First-principles data

Compound	Symmetry	System	Functional	Remark	Result
clean TiN(100) surface	-	C atom (in C5H2F5O2; bonded to 2 C and O; one of 2 alike) of reacted hexafluoroacetylacetone (enol) (split into C5H2F5O2 (on Ti) and F (on Ti)), coverage 0.86 per nm²	r2SCAN ΔSCF on r2SCAN+rVV10 geometries	not checked against measurements; other products may be lower	core-level C 1s binding-energy shift (relative to C bonded to O and 2 C in gaseous Hhfac, a mean over 2 such atoms, after adding the adsorbate-free surface's work function) -4.60 eV; initial-state part of the C 1s shift (relative to C bonded to O and 2 C in gaseous Hhfac, a mean over 2 such atoms, after adding the adsorbate-free surface's work function) -2.49 eV; final-state (screening) part of the C 1s shift (relative to C bonded to O and 2 C in gaseous Hhfac, a mean over 2 such atoms, after adding the adsorbate-free surface's work function) -2.11 eV
amorphous Ta2O5 with 4.7 OH per nm²	-	C atom (in C7H12NOZr; bonded to H, 2 C and Zr; one of 5 alike) of the adsorbed product of the step O-Zr(C5H5)(NMe2)2* + H2O → O-Zr(C5H5)(NMe2)(OH)* + HNMe2 (earlier: ZrCp(NMe2)3 binds at O-H and loses NMe2 as HNMe2), coverage 0.79 per nm²	PBEsol ΔSCF on r2SCAN+rVV10 geometries	not checked against measurements; one small patch, and a learned potential made the glass; the surface is metastable, as it has a lower form; the product may have lower forms	shift in C 1s binding energy relative to the C with H, 2 C and Zr neighbours in gaseous ZrCp(NMe2)3 -0.10 eV
a-SiO2 with OH coverage of 4.1 nm⁻²	-	C atom (in a molecule with no bond to the surface; bonded to 2 H, N and C; one of 4 alike) of intact adsorbed SiH2(NEt2)2, coverage 0.69 per nm²	HSE06 ΔSCF on r2SCAN+rVV10 geometries	not checked against measurements; one small patch, and a learned potential made the glass; the surface is metastable, as it has a lower form	C 1s BE shift vs. the C bonded to C, N and 2 H in bis(diethylamino)silane vapour -0.16 eV
β-Si3N4(0001) termination carrying 6.0 NH2 + 6.0 NH per nm²	-	C atom (in a molecule with no bond to the surface; bonded to 2 H, N and C; one of 4 alike) of intact adsorbed Zr(NEtMe)4, coverage 0.67 per nm²	HSE06 ΔSCF on r2SCAN+rVV10 geometries	not checked against measurements	C 1s BE shift vs. the C bonded to C, N and 2 H in tetrakis(ethylmethylamino)zirconium vapour -0.59 eV
cubic BN (boron nitride)	F-43m	silicon–carbon defect pair (Si_B–C_N), charge 0, atom: C with 3 B at 1.55 Å and 1 Si at 1.69 Å, part of the defect	r2SCAN ΔSCF	such values missed their lab check	C 1s core-level binding energy shift relative to substitutional C on the N site in charge state -1 1.11 eV; initial-state C 1s binding-energy shift with respect to the C_N defect with charge -1 1.16 eV; final-state relaxation contribution to the C 1s BE shift (reference: C on the N sublattice at charge -1) -0.05 eV
hydroxylated wz-ZnO(0001) (5.6 μ-OH nm⁻²)	-	C atom (in C8H21N2Sn; bonded to 3 H and N; one of 4 alike) of the adsorbed product of the step O-H* + Sn(tBu)(NMe2)3 → O-Sn(tBu)(NMe2)2* + HNMe2, coverage 0.92 per nm²	r2SCAN ΔSCF on r2SCAN+rVV10 geometries	not checked against measurements; the slab has an unscreened polarization field; the product may have lower forms	core-level C 1s binding-energy shift (relative to C bonded to 3 H and N in gaseous Sn(tBu)(NMe2)3) -2.32 eV; initial-state part of the C 1s shift (relative to C bonded to 3 H and N in gaseous Sn(tBu)(NMe2)3) -0.98 eV; final-state (screening) part of the C 1s shift (relative to C bonded to 3 H and N in gaseous Sn(tBu)(NMe2)3) -1.34 eV
F-terminated m-HfO2(-111) (18.3 F nm⁻²)	-	C atom (bonded to H and 2 C; one of 5 alike) of intact adsorbed aniline, coverage 0.76 per nm²	PBEsol ΔSCF on r2SCAN+rVV10 geometries	not checked against measurements; the surface is metastable, as it has a lower form; a bond of the surface opens	C 1s core-level shift (CLS) vs. C bonded to H and 2 C in gas-phase aniline, averaged over 5 such atoms 0.77 eV
bare NiSi(010), in the setting Pnma, whose b is the shortest axis	-	C atom (bonded to H and 2 C, and to Si of the surface) of intact adsorbed CoCp2, coverage 0.89 per nm²	r2SCAN ΔSCF on r2SCAN+rVV10 geometries	not checked against measurements; the thin slab distorts; the surface is metastable, as it has a lower form; partly dissociated, with a bond stretched by over 18%; a bond of the surface opens	EB(C 1s) + Φ(adsorbate-free surface) − EB(C 1s of C bonded to 4 H in gas-phase CH4) -1.82 eV; C 1s binding-energy shift excluding final-state relaxation, with the pre-adsorption surface work function added (reference: C bonded to 4 H in gas-phase CH4) 1.98 eV; final-state (FS) term of the C 1s CLS (ref. C bound to 4 H in CH4 gas, adsorbate-free surface WF added) -3.80 eV
pristine (001) facet of C54-type TiSi2	-	C atom (bonded to 3 H and C; one of 3 alike) of intact adsorbed SiH3(NiPr2), coverage 0.64 per nm²	RPBE ΔSCF on r2SCAN+rVV10 geometries	not checked against measurements; the thin slab distorts; the surface is metastable, as it has a lower form; a bond of the surface opens; the hole is probably overscreened in this small cell; a charge-transfer final state, so the main line may lie higher	vacuum-referenced C 1s binding-energy shift (work function of the adsorbate-free surface added) vs. gas-phase SiH3(NiPr2) (C bonded to 3 H and C) -1.52 eV
hydroxyl-covered (0001) face of alpha-Al2O3 bearing 15.3 bridged OH groups per square nanometre	-	C atom (in a molecule with no bond to the surface; bonded to 3 H and C; one of 6 alike) of intact adsorbed Mo(NtBu)2(NMe2)2, coverage 0.73 per nm²	HSE06 ΔSCF on r2SCAN+rVV10 geometries	not checked against measurements	core-level C 1s binding-energy shift (relative to C bonded to 3 H and C in gaseous Mo(NtBu)2(NMe2)2) -0.75 eV
hydroxylated anatase TiO2(001) at a terminal OH coverage of 4.7 nm⁻²	-	C atom (in CH3O3S; bonded to 3 H and S) of reacted MeSO3H (split into CH3O3S (on Ti) and H (on O)), coverage 0.78 per nm²	r2SCAN ΔSCF on r2SCAN+rVV10 geometries	not checked against measurements; the real surface's full reconstruction is left out; other products may be lower	C 1s core-level shift (CLS) referenced to C with 3 H and one S as bonded neighbors in the free methanesulfonic acid molecule -0.52 eV; initial-state part of the C 1s shift (relative to C bonded to 3 H and S in gaseous MeSO3H) 0.63 eV; final-state (screening) part of the C 1s shift (relative to C bonded to 3 H and S in gaseous MeSO3H) -1.15 eV
clean GaAs(110) surface	-	C atom (bonded to O and 2 C) of intact adsorbed hexafluoroacetylacetone (enol), coverage 0.74 per nm²	r2SCAN ΔSCF on r2SCAN+rVV10 geometries	not checked against measurements; less sure, as electrons probably drifted into a level that the hole pulls down	C 1s BE shift from the C site in an isolated Hhfac molecule coordinated to O and 2 C (adjacent non-hydrogen atoms at 1.23, 1.43 and 1.54 Å) -3.21 eV; final-state (screening) part of the C 1s shift (relative to C bonded to O and 2 C in gaseous Hhfac, 1.23, 1.43 and 1.54 Å from its heavy neighbours) -1.82 eV